crystal, system, theory, remark, sliding energy measured from the AbbA BccB registry [meV per unit cell], interlayer spacing d (between the facing atomic planes) [Å]
bilayer of GaSe-type Ga2SeTe (Se-Ga-Ga-Te from the bottom) on GaSe-type Ga2SeTe (Te-Ga-Ga-Se from the bottom) in AbbA AbbA stacking, "stacking sequence read from the bottom up, capital letters denote anions", r²SCAN+rVV10, not checked against measurements, 80.30, 3.994